First-principles data

- Sc<sub>3</sub>Li<sub>3</sub>Ge<sub>2</sub>As [P-62m, #189], element: As: PBEsol, harmonic lowest optical phonon at Γ (negative if imaginary) by PBEsol 117 cm⁻¹, highest phonon at Γ without the LO shift by PBEsol 476 cm⁻¹, lowest phonon among the waves that double the cell (negative if imaginary) by PBEsol 52 cm⁻¹, most imaginary phonon (negative, or 0 if there is none) by PBEsol 0 cm⁻¹, top of the phonon spectrum by PBEsol 481 cm⁻¹, mean phonon frequency by PBEsol 240 cm⁻¹